r2SCAN+rVV10 gives monoclinic SnC$_2$O$_4$ (tin(II) oxalate) [C2/c, #15] a lowest optical-branch frequency at the BZ center (negative for an imaginary mode) of 65.21 cm^-1.
SevenNet-l3i5 (machine-learned potential) gives monoclinic Cs$_2$NaInBr$_4$ [P2/m, #10] a lowest optical-branch frequency at the BZ center (negative for an imaginary mode) of 19.66 cm^-1.
r2SCAN meta-GGA predicts that Be2HgZnS4 [Cm] (on the lattice of Be2HgZnSe4) has a lowest optical-branch frequency at the BZ center (negative for an imaginary mode) of 41.79 cm^-1.
DFT (PBEsol) predicts that tetragonal LaRu$_2$AsP [I4mm, #107] has a lowest optical-branch frequency at the BZ center (negative for an imaginary mode) of 100.3 cm^-1, a ρ$_{ph}$(300 K) in the ab plane of 119.6 μΩ-cm, a c-axis electron-phonon resistivity at 300 K of 26.91 μΩ-cm, an EPC constant λ of 1.176 and an electronic mean free path ℓ at 300 K of 3.018 nm.
r2SCAN meta-GGA gives alpha-YSF [P4/nmm] a lowest optical-branch frequency at the BZ center (negative for an imaginary mode) of 113.0 cm^-1, an orientationally averaged electronic relative permittivity ε$_r$,∞ of 5.336 and a long-wavelength refractive index n$_∞$ averaged over polarisation directions of 2.310.
MACE-MPA-0 (machine-learned potential) gives orthorhombic TiNb$_2$Mo$_3$ [Cmm2, #35] (biaxial ε$_∥$ = +2.4%, (100) plane) a lowest optical-branch frequency at the BZ center (negative for an imaginary mode) of 53.39 cm^-1.
r2SCAN meta-GGA gives BaAg2As4 [Fddd] (on the lattice of BaAg2P4) a lowest optical-branch frequency at the BZ center (negative for an imaginary mode) of 21.87 cm^-1.
PET-OMat-S (machine-learned potential) gives trigonal AuGeSb [P3m1, #156] (remark: doubtful: it relaxed to a cell whose proportions differ from the given one's by over 8%) a lowest optical-branch frequency at the BZ center (negative for an imaginary mode) of 62.75 cm^-1.
DFT (PBEsol) gives orthorhombic Ga$_2$AlBP$_4$ [Amm2, #38] (uniaxial [010] strain of -4.5%) a lowest optical-branch frequency at the BZ center (negative for an imaginary mode) of 74.46 cm^-1.
r2SCAN meta-GGA predicts that Ba2ReH7 [Cm] (+1.6% biaxial strain in the (001) plane) has a lowest optical-branch frequency at the BZ center (negative for an imaginary mode) of -71.06 cm^-1, an orientationally averaged electronic relative permittivity ε$_r$,∞ of 4.160 and a long-wavelength refractive index n$_∞$ averaged over polarisation directions of 2.040.
DFT-LDA predicts that tetragonal TaPt [P4/mmm, #123] has a lowest optical-branch frequency at the BZ center (negative for an imaginary mode) of 124.9 cm^-1.
PET-OMAD-S (machine-learned potential) gives cubic Ba$_2$CdIn [Fm$\bar{3}$m, #225] a lowest optical-branch frequency at the BZ center (negative for an imaginary mode) of 44.46 cm^-1.